revTPSS run on RbMgBi (space group P4/nmm, #129) finished: directionally averaged hole effective mass (harmonic mean) = 0.419 m_0
r2SCAN run on Mn3VCr3Ru (space group Pmmm, #47) (remark: doubtful) finished: volume per atom = 13.5 Å3/atom
LDA run on Ti2Pt3Zn2 (0001) surface (space group R-3m, #166), 13.2 Å film finished: computed band gap = 0.00 eV
MS2 run on Ca4InSnGe4 (space group P4/m, #83) finished: DOS near EF (about ±0.4 eV) = 0.400 states/eV per atom
TASK run on HfRuGa (10-10) surface (space group P-62m, #189), 12.1 Å film finished: E_vac − EF = 4.09 eV
MACE-MPA-0 (machine-learned potential) run on Sr2NiSi3 (space group Pmm2), neutral Si vacancy (next to 2 Ni and 1 Si), 24-atom cell, from the pure elements finished: defect formation energy = 1.98 eV
vdW-DF3-opt2 run on WB2 (space group R-3m), (11-20) surface, 9.0 Å film finished: DOS near EF (about ±0.2 eV) = 0.393 states/eV per atom
HISS run on Sr2Au3Al4Sb (space group P-4m2, #115) finished: DOS near EF (about ±0.4 eV) = 0.346 states/eV per atom